An O atom (bonded to 2 In and 1 Zn; 3.50 Å from the defect) at interstitial H (charge -1; as a hydroxyl; nearest metals Zn at 2.4 Å, In at 2.6 Å, In at 2.6 Å, In at 2.9 Å and Zn at 3.2 Å) in amorphous InGaZnO4 of low density (4.75 g/cm³) was studied in HSE06 on r2SCAN geometries (remark: such values missed their lab check; a learned potential made the glass; it may ionize in a larger cell; metals trap two of the electrons, and in HSE06 such forms are almost never as stable as charge +1), where its C_Q(¹⁷O) equals 3.78 MHz.

Within r²SCAN, an O atom (bonded to 1 In and 3 Ga at 1.90 to 2.29 Å) in amorphous In-Ga-Zn-O (In:Ga:Zn = 2:2:1) (sample 5, generated by quenching, no defect introduced) (remark: such values missed their lab check; a learned potential made the glass) is found to have a C_Q(¹⁷O) of -1.49 MHz and a η_Q of 0.29.